[r2SCAN+rVV10] Cs2Ce2SnSe6 in No. 12: distance to the next valence band = 0.84 eV
[r²SCAN] ZrWMoO8 (zirconium tungsten molybdate) in No. 146: distance to the next valence band = 0.01 eV
[r²SCAN] BaAuSeF in No. 67: distance to the next valence band = 0.35 eV
[r2SCAN+rVV10] CsTlPdCl4 in No. 47: distance to the next valence band = 0.11 eV
[r²SCAN] Y3BiO7 in No. 2: distance to the next valence band = 0.00 eV
[r²SCAN] NaTa(BO3)2 in No. 148: distance to the next valence band = 0.21 eV
[r²SCAN] titanite-type CaAlTaO5: distance to the next valence band = 0.11 eV
[r²SCAN] Ag2UO2(SeO3)2 in No. 14: distance to the next valence band = 0.00 eV
[r²SCAN] RbH5P2O8 (rubidium pentahydrogen diphosphate) in No. 15: distance to the next valence band = 0.00 eV
[r2SCAN+rVV10] HgBeTe2 in No. 122: distance to the next valence band = 0.00 eV
[r²SCAN] LiPdIO6 in No. 163: distance to the next valence band = 0.00 eV
[r²SCAN] Rb2MgPd2O6 in No. 12: distance to the next valence band = 0.11 eV